Simulation summary

* amorphous SiO$_2$ after drying, with 1.4 free OH/nm² and exposed, strained Si centers, Al atom (bonded to 2 C and Cl, and to O of the surface) of intact adsorbed AlMe2Cl, surface coverage 0.69 nm⁻²: r2SCAN+rVV10 (remark: one small patch, and a learned potential made the glass; the surface is metastable, as it has a lower form; at best metastable, as a reacted form is lower) Al-C bond distance 1.94 Å, Al-Cl bond distance 2.34 Å, adsorbate–substrate bond distance d(Al–O) 1.82 Å, height h above the top non-H atom of the adsorbate-free slab 1.1 Å